Task: estimate the DFT (r2SCAN) result for Sc8Ru2Zn (Imm2, #44).
Answer: real part of the dielectric function at 633 nm 3.0 and ε_2 at 633 nm 21

Task: estimate the DFT (r2SCAN) result for Hf2Ga (I4/mcm).
Answer: heat of formation -0.47 eV per atom

Task: estimate the r2SCAN+rVV10 result for gadolinium-155 Mössbauer spectra of GdYPBr2 (P3m1, #156).
Answer: Gd Mössbauer isomer shift with respect to a source in SmPd3 0.58 mm/s, Mössbauer quadrupole coupling of gadolinium 0.09 mm/s, EFG V_zz (Gd) 0.20 ×10²¹ V/m² and quadrupole asymmetry parameter for gadolinium 0.62

Task: estimate the DFT (r2SCAN) result for KSn2 (P63/mmc, #194).
Answer: ⟨q_Bader⟩(K) 0.74 e and ⟨q_Bader⟩(Sn) -0.37 e